With r2SCAN, we obtain for InZrF5 (C2/c, no. 15) a 5s-projected electron count per In site in the occupied bands of 1.8, a VBM-referenced center of mass of the occupied In 5s partial DOS of -0.99 eV, a 5p-projected electron count per In site in the occupied bands of 0.4, a VBM-referenced center of mass of the occupied In 5p partial DOS of -3.93 eV, a 4d-projected electron count per Zr site in the occupied bands of 1.5 and a VBM-referenced center of mass of the occupied Zr 4d partial DOS of -5.65 eV.
Calculations on Y2Ag4Al3 (Fmmm) with r2SCAN yield a 4d-projected electron count per Y site in the occupied bands of 2.2, a centroid of the occupied Y 4d PDOS (E_F = 0) of -2.18 eV, a 4d-projected electron count per Ag site in the occupied bands of 9.7, a centroid of the occupied Ag 4d PDOS (E_F = 0) of -5.31 eV, a 3p-projected electron count per Al site in the occupied bands of 2.5 and a centroid of the occupied Al 3p PDOS (E_F = 0) of -3.50 eV.
With r2SCAN, we obtain for Ni5IrZn6 (Cmmm, no. 65) a 3d-projected electron count per Ni site in the occupied bands of 9.1, a centroid of the occupied Ni 3d PDOS (E_F = 0) of -1.81 eV, a 5d-projected electron count per Ir site in the occupied bands of 8.6, a centroid of the occupied Ir 5d PDOS (E_F = 0) of -2.90 eV, a 3d-projected electron count per Zn site in the occupied bands of 10 and a centroid of the occupied Zn 3d PDOS (E_F = 0) of -7.43 eV.
Calculations on Pd2Au3Ga2 (C2/m, no. 12) with r2SCAN yield a 4p-projected electron count per Ga site in the occupied bands of 2.2 and a centroid of the occupied Ga 4p PDOS (E_F = 0) of -4.37 eV.